DFT results

With r2SCAN, we obtain for NiAs-type PtBi an avg. Bader vol. (Pt) of 22.5 Å³ and an avg. Bader vol. (Bi) of 23.6 Å³. With r2SCAN, we obtain for tetragonal Li2Sc2Au2InAl in P-4m2 a formation energy per atom of -0.70 eV/atom. With r2SCAN, we obtain for cubic intermetallic HfV4Mo in F-43m a formation energy per atom of -0.02 eV/atom. With r2SCAN, we obtain for orthorhombic BaAg2AlS4 (barium silver aluminum sulfide) in I222 (remark: metallic, and in good metals electrons carry most of the heat) a Pugh ratio (K/G) of 2.39, a compressional wave velocity of 4.24 km/s, a shear sound velocity of 2.20 km/s, an average sound speed v_avg of 2.46 km/s, a θ_Debye of 258 K and a glass limit of κ_lat of 0.60 W/m·K. With r2SCAN, we obtain for IrPd3Ge2 in Ibam an avg. Bader vol. (Ir) of 17.1 Å³, an avg. Bader vol. (Pd) of 16.9 Å³ and an avg. Bader vol. (Ge) of 13.1 Å³. Calculations on C12H12CoS in C2 with r2SCAN+rVV10 yield a magnitude of CQ(S) of 25.9 MHz and a S NQR frequency ν_NQR (highest line) of 13.4 MHz. With r2SCAN+rVV10, we obtain for monoclinic K3SmAc2S6 (potassium samarium actinium sulfide) in C2/m an avg. Bader charge (K) of 0.81 e, an avg. Bader charge (Sm) of 1.97 e, an avg. Bader charge (Ac) of 2.05 e and an avg. Bader charge (S) of -1.42 e. Calculations on TiNb5Ru10B4 in P4/m with r2SCAN yield a NN Ru–B separation of 2.16 angstrom, a NN Ti–Ru separation of 2.60 angstrom, a NN Nb–Ru separation of 2.62 angstrom and a NN Nb–B separation of 2.66 angstrom.